First-principles data

formula & system & method & remark & result \\
\hline
gas-phase reaction MoCl5 + SiH3OH → Mo(OSiH3)Cl4 + HCl & second reactant: a molecular model of a lone silanol, in its smallest model; surface modeled: silica & ωB97M-V//ωB97X-D3(BJ) & not checked against measurements & activation enthalpy at 298 K relative to the separated reactants on the doublet surface 5.7 kJ mol⁻¹ \\
gas-phase abstraction Ru(MeCp)2 + NH2 → Ru(cyclo[C(CH2)CHCHCHCH])(MeCp) + NH3 & - & PBE0-D3(BJ)//ωB97X-D3(BJ) & the same calculation in ωB97M-V missed its lab check on activation energies & activation enthalpy at 298 K relative to the separated reactants on the doublet surface 11.0 kJ mol⁻¹ \\
gas-phase reaction Mo((CH3)3CN)2(N(CH3)2)2 + SiH3OH → Mo((CH3)3CNH)((CH3)3CN)(N(CH3)2)2(OSiH3) & second reactant: a molecular model of a lone silanol, in its smallest model; surface modeled: silica & ωB97M-V//ωB97X-D3(BJ) & not checked against measurements & activation enthalpy ΔH‡ at 298 K for the singlet pathway from isolated reactants 15.8 kJ mol⁻¹ \\
gas-phase reaction of RuCl2(CO)2 with CH3OH giving the oxidative-addition product RuH(CH3O)Cl2(CO)2 & - & CCSD(T)//ωB97X-D3(BJ) & the same calculation in ωB97M-V missed its lab check on activation energies; its basis overbinds saddles with such heavy atoms, so the barrier is probably too low & activation enthalpy ΔH‡ at 298 K for the singlet pathway from isolated reactants 107.6 kJ mol⁻¹ \\
vapor-phase ligand metathesis of InF3 with SiCl(CH3)3 giving InClF2 and SiF(CH3)3 & - & CCSD(T)//ωB97X-D3(BJ) & not checked against measurements; its basis overbinds saddles with such heavy atoms, so the barrier is probably too low & activation enthalpy ΔH‡ at 298 K for the singlet pathway from isolated reactants -42.6 kJ mol⁻¹ \\
the gas-phase protolysis Rh(hfac)(CO)2 + HCl → RhCl(CO)2 + Hhfac & Hhfac: hexafluoroacetylacetone (enol), hfac: hexafluoroacetylacetonate & PW6B95-D3(BJ)//ωB97X-D3(BJ) & the same calculation in ωB97M-V missed its lab check on activation energies; the saddle lies below the separated products & activation enthalpy ΔH‡ at 298 K for the singlet pathway from isolated reactants 55.8 kJ mol⁻¹ \\
the gas-phase addition RuOF4 + HBr → Ru(OH)BrF4 & - & ωB97M-V//ωB97X-D3(BJ) & not checked against measurements; spin-contaminated; a far lower saddle may exist & activation enthalpy ΔH‡ at 298 K for the singlet pathway from isolated reactants 149.2 kJ mol⁻¹ \\
the gas-phase addition WO2Cl2 + SiCl(CH3)3 → WO(Si(CH3)3(O))Cl3 & - & ωB97M-V//ωB97X-D3(BJ) & not checked against measurements & activation enthalpy ΔH‡ at 298 K for the singlet pathway from isolated reactants 59.5 kJ mol⁻¹ \\
protonolysis reaction Ga(CH$_3$)$_3$ + CH$_3$CH(CH$_3$)OH → Ga(CH$_3$CH(CH$_3$)O)(CH$_3$)$_2$ + CH$_4$ in the gas phase & - & PW6B95-D3(BJ)//ωB97X-D3(BJ) & the same calculation in ωB97M-V missed its lab check on activation energies & activation enthalpy ΔH‡ at 298 K for the singlet pathway from isolated reactants 31.6 kJ mol⁻¹ \\
homogeneous gas-phase protolytic reaction between SiF(OH)$_3$ and H$_2$O producing Si(OH)$_4$ and HF & - & r2SCAN-D4//ωB97X-D3(BJ) & the same calculation in ωB97M-V missed its lab check on activation energies & activation enthalpy ΔH‡ at 298 K for the singlet pathway from isolated reactants 83.2 kJ mol⁻¹ \\
gas-phase reaction Mo(N(CH3)2)4 + Si(NH2)4 → Mo(NHSi(NH2)3)(N(CH3)2)3 + HN(CH3)2 & second reactant: a molecular model of an amino group; surface modeled: silicon nitride & PW6B95-D3(BJ)//ωB97X-D3(BJ) & not checked against measurements; another of the model's groups binds in the highest saddle, which may lie too low & activation enthalpy ΔH‡ at 298 K for the singlet pathway from isolated reactants 24.9 kJ mol⁻¹ \\
gas-phase oxygen transfer Rh(hfac)(CO) + N2O → RhO(hfac)(CO) + N2 & hfac: hexafluoroacetylacetonate & ωB97M-V//ωB97X-D3(BJ) & this method missed its lab check on activation energies; a far lower saddle may exist & activation enthalpy ΔH‡ at 298 K for the triplet pathway from isolated reactants 104.4 kJ mol⁻¹ \\